First-principles data

With PBEsol, we obtain for ZnHgTe2 [P-4m2] a lowest ω_opt(Γ) (< 0 if imaginary) of 34.42 cm-1, a mean κ_lat (T = 300 K) of 2.388 W/m-K, a κL perpendicular to c at room temperature of 2.638 W/m-K, a phonon thermal conductivity along the c-axis at room temperature of 1.890 W/m-K and an orientation-averaged phonon thermal conductivity at room temperature for isotopically pure material of 2.410 W/m-K.

With HISS, we obtain for V2Na2Br5Cl [Amm2] (remark: not the ground state; doubtful) a harmonic average of the effective mass of holes over crystal directions of 4.179 m0.

Calculations on In2S2Se [Immm] with optB88-vdW yield a calculated smallest valence-to-conduction band gap at the same k-point of 0.352 eV.

Calculations on NbTaCN [R3m] with HSE06 yield a density of electronic states g(E) within roughly 0.2 eV on either side of the Fermi level of 0.219 states/eV per atom and a Fermi-surface average of vF of 9.805 10⁵ m/s.

With PET-OMat-S (machine-learned potential), we obtain for ZnCuAgSiSe4 [I-4] (remark: without LO-TO splitting) an ω_max(Γ) of 380 cm-1.

Calculations on Cu2LaP2 [P-3m1] with LDA (VWN)+SOC yield a density of electronic states g(E) within roughly 0.2 eV on either side of the Fermi level of 0.596 states/eV per atom.

With PBEsol, we obtain for Zn5Se3STe [Cm] (remark: doubtful) a low-frequency dielectric constant of 10.5.

With PBEsol+SOC, we obtain for Al2MnTi [P4/mmm] a net magnetic moment μ of 0.60 Bohr magnetons per atom.